{"compound": "SiO2 (amorphous, dried, strained and exposed Si, free OH: 1.4/nm²)", "system": "Mg atom (bonded to 6 C, and to O of the surface) of intact adsorbed MgCp2, adsorbed at a surface density of 0.69 × 10¹⁴ per cm²", "method": "HSE06 ΔSCF on r²SCAN+rVV10 geometries", "remark": "not checked against measurements; one small patch, and a learned potential made the glass; the surface is metastable, as it has a lower form; partly dissociated, with a bond stretched by over 18%; at best metastable, as a reacted form is lower", "core-level shift ΔE_B of Mg 2p3/2 referenced to Mg bonded to 10 C in isolated Cp2Mg molecules [eV]": 0.71}
{"compound": "hydroxylated ZnO(10-10) surface of wurtzite with 3.0 terminal OH, 3.0 bridging OH and 3.0 H2O molecules per nm²", "system": "Mg atom (in C5H5Mg; bonded to 5 C, and to 3 O of the surface) of the adsorbed product of the step O-H* + MgCp2 → O-Mg(C5H5)* + CpH, adsorbed at a surface density of 0.75 × 10¹⁴ per cm²", "method": "r²SCAN ΔSCF on r²SCAN+rVV10 geometries", "remark": "not checked against measurements; the product may have lower forms", "core-level shift ΔE_B of Mg 2p3/2 referenced to Mg bonded to 10 C in isolated Cp2Mg molecules [eV]": -1.85, "initial-state part of the Mg 2p3/2 shift (relative to Mg bonded to 10 C in gaseous MgCp2) [eV]": -1.06, "final-state (screening) part of the Mg 2p3/2 shift (relative to Mg bonded to 10 C in gaseous MgCp2) [eV]": -0.79}
{"compound": "clean (10-10) surface of GaN", "system": "Mg atom (bonded to 4 C, and to 2 N of the surface) of intact adsorbed MgCp2, adsorbed at a surface density of 1.01 × 10¹⁴ per cm²", "method": "HSE06 ΔSCF on r²SCAN+rVV10 geometries", "remark": "not checked against measurements; partly dissociated, with a bond stretched by over 18%", "core-level shift ΔE_B of Mg 2p3/2 referenced to Mg bonded to 10 C in isolated Cp2Mg molecules [eV]": -0.80}